{"compound": "titanium disilicide (TiSi2)", "space_group": "No. 70", "system": "randomly distributed Ti vacancies, 6.2 per 100 lattice sites, or 19% of the Ti sites", "method": "PBEsol", "typical Ti–Ti NN distance [Å]": 3.11, "typical distance d(Ti–Si) to the closest Si atom [Å]": 2.52, "typical Si–Si NN distance [Å]": 2.50}